Nb4WCr3N4 in Amm2 by MACE-MPA-0 (machine-learned potential) -> volume 11.6 A^3/atom
Sn3Pb3C4Ge2 in Pmm2, -3% uniaxial strain along [100] by DFT-r2SCAN -> volume 20.9 A^3/atom
CdGa4P4Se in Cm by SevenNet-0 (machine-learned potential) -> volume 22.2 A^3/atom
TaW7 in C2/m by DFT-HSE06 -> volume 16.0 A^3/atom